First-principles data

r2SCAN gives an O atom (bonded to 1 In, 2 Ga and 1 Zn; 2.86 Å from the defect) at interstitial H (charge -1; as H on metal; nearest metals Ga at 1.6 Å, Ga at 3.3 Å, Zn at 3.5 Å, Zn at 3.5 Å and Ga at 3.6 Å) in amorphous InGaZnO4 with a low mass density of 4.75 g cm⁻³ (remark: not checked against measurements; a learned potential made the glass; usually not the lowest form at this charge; includes a lasting rearrangement of the glass; without the cell's charged background, about 0.2 eV higher per unit of positive charge; with the core hole its sign may differ) an O 1s BE shift (initial state only) vs. mean O BE of the defect-free film of 0.08 eV and an initial-state chemical shift of the O 1s XPS binding energy from the same atom's defect-free value of 0.14 eV.